With HISS, we obtain for V_O near the a-HfO2/a-SiO2 interface, model 2 (1.8 Å into the amorphous HfO2 from interface 1, total charge 0, reaction: among the atoms of the O vacancy + H2, a step that breaks Hf-O, Hf-O, Hf-H, Hf-H, Hf-O and Hf-O and forms Hf-H, Hf-H, Hf-O and Hf-H) (remark: one path at one site in one model; a more direct path may be much lower; not checked against measurements) a transition-state energy, ETS, with the bare neutral site and H2 in the gas phase as the energy zero of -0.48 eV.